{"compound": "Cu2Sc", "space_group": "I4/mmm", "method": "PBE", "mean atomic volume [Å3/atom]": 15.2}